Simulation summary

ωB97M-V//r2SCAN+rVV10 gives the etch step (*O)2Si(OH)2 + HF(g) + NH3(g) → (*O)SiF(OH)2 + *OH + NH3(g) (HF breaking the Si-O back bond, with NH3 as the proton's relay) on α-quartz SiO2(0001) with 9.7 Q2 silanols (OH groups) per nm² (1.44 nm² surface cell) (remark: r2SCAN+rVV10 missed its lab check on barriers; a better way to the gas may need less; a lower path may exist) a maximum energy climb along the path through desorption, from any state to a later one of 1.56 eV.